Si(100)-(2×1), with one H on each dimer atom, etch step (*Si)2(*SiH)Si(OH) + H2O(g) + NH3(g) → (*Si)(*SiH)Si(OH)2 + *SiH + NH3(g) (H2O breaking the Si-Si back bond, with NH3 as the proton's relay), 1.18 nm² cell | HSE06-D3(BJ)//r2SCAN+rVV10 with a ωB97M-V cluster correction (remark: r2SCAN+rVV10 missed its lab check on barriers; a higher saddle may lie on the way; the saddle covers only a later part of the step; the saddle covers only part of the step) | reverse barrier from the adsorbed products: 1.53 eV